Calculated properties

crystal  system  functional  remark  result
RuCp2 adsorbed on Si(100)-(2×1), with one OH and one H on each dimer, and every OH on the same side of the row  adsorbed without dissociation, 0.85/nm²  RPA+rSE@PBEsol//r²SCAN+rVV10  not checked against measurements  adsorption energy, negative when adsorption is favourable -0.83 eV
SiMe3(OMe) adsorbed on amorphous SiO2 with 4.1 F per nm²  coverage 0.69 per nm², intact  ωB97M-V//r²SCAN+rVV10  not checked against measurements; one small patch, and a learned potential made the glass; the surface is metastable, as it has a lower form  adsorption energy, negative when adsorption is favourable -0.76 eV
Si₂H₆ adsorbed on Cl-precovered Mo(110) with 8.9 Cl atoms per nm²  cell cross-section 1.12 nm^2  rev-vdW-DF2  this method missed its lab check on clean surfaces; an adsorbed state may be short-lived  surface binding energy of the adsorbate, Eb (negative if bound) -0.30 eV
fluorinated α-Al₂O₃(0001) (15.3 bridging F/nm²) with adsorbed TaF₅  adsorbed without dissociation, 0.73/nm²  RPBE-D3//r²SCAN+rVV10  not checked against measurements; counts from the monomer, though the vapour can be largely dimers  adsorption energy, negative when adsorption is favourable -0.20 eV